Calculated properties

SSb4SeTe4 in Pm, nanosheet, 1L by PBE+D3(BJ) (remark: doubtful) → electron affinity χ 4.69 eV
ordered Sc0.875Al0.125N in Cmmm by LDA → a-axis lattice constant 6.209 Å, b-axis lattice constant 17.57 Å, c-axis lattice parameter 3.110 Å
willemite-II Si3N4 in I-43d, neutral Si vacancy, 28-atom cell by PBE → computed largest energy gap near the Fermi level 3.262 eV, computed occupied-unoccupied gap 0.000 eV [experimental value: undoped Si3N4 (amorphous): band gap 5.0 eV (approximate value)]
HfS2Se2Ti in P2/m by LDA → density of states N(E) averaged over approximately E_F ± 0.2 eV 0.138 states/eV per atom
ordered ZnS0.8Se0.2 in Imm2 by PBEsol → V/N 19.8 Å³/atom
(1 0 0) ordered Sn0.5Ge0.5O2 surface in P-42_1m, 9.2 Å thin film by PBE → ionization potential 7.75 eV
Cu, (111) slab, with a thickness of about 8 Å by PBE → density of states N(E) averaged over approximately E_F ± 0.2 eV 0.338 states/eV per atom
ScNbO4 in Pmn21, (100) surface, 10.2 Å film by PBE → ionization potential 6.86 eV